Calculated properties

According to PBEsol, B transport along the Σ11 (113)/[1-10] symmetric tilt grain boundary in face-centred cubic Rh (remark: the same calculation in r2SCAN missed its lab check) has a B_i migration barrier, [1-10] direction of 2.15 eV and a B_i migration barrier, [33-2] direction of 2.53 eV.

According to r2SCAN, diffusion of B in bulk bcc Mo (remark: this method missed its lab check) has a migration barrier of the interstitial B of 1.28 eV.